DFT results

formula & space group & measured & theory & result \\
\hline
(2 0 1)-oriented GePdTe surface & P2$_{1}$3, no. 198 & - & r2SCAN+rVV10 & work function 4.7 eV \\
(1 1 -1)-oriented GePbSn$_{2}$Te$_{4}$ surface & Cm, no. 8 & - & r2SCAN+rVV10 & surface energy 0.4 J/m² \\
CsGe$_{2}$I$_{6}$ & Fm-3m, no. 225 & - & r2SCAN & magnetic moment 0.0 μB per atom \\
I$_{17}$Li$_{13}$ & C2, no. 5 & - & G0W0 with spin-orbit coupling & calculated band gap 2.7 eV \\
KNa5(O2)3 & Amm2 & - & evGW0 from r2SCAN & least direct gap by evGW0 6.85 eV \\
CuMg$_{2}$O$_{3}$ & Immm, no. 71 & - & r2SCAN+U & highest vibration at Γ, without the longitudinal shift 585 cm⁻¹; share of the strongest infrared line in the strength of all 28 %; strength of the strongest infrared line 1029 km/mol per formula unit; strength per volume of all the infrared lines 66.36 km/mol per Å³ \\
O$_{3}$W & P2$_{1}$2$_{1}$2$_{1}$, no. 19 & O3W (P21/c): electronic permittivity 5 (300 K) & r2SCAN & electronic permittivity by r2SCAN 5.24 \\
Ca2Zr7O16 & P1 & - & r2SCAN & static dielectric constant 20 \\